DFT results

## β-Si₃N₄(0001) with F and NH coverages of 6.0 and 6.0 nm⁻², etch step (*N)2SiF2 + COF2(g) → (*N)SiF3 + *N(COF) (COF2 breaking the Si-N back bond; once the site has reacted with 1 HF; the site also has a dative bond to *NH2), cell area 1.50 nm²
r2SCAN+rVV10 results
outward dipole moment of the cell at the TS relative to the unreacted surface: -0.37 e Å
outward supercell dipole with surface-bound products minus that of the starting surface: -0.40 e Å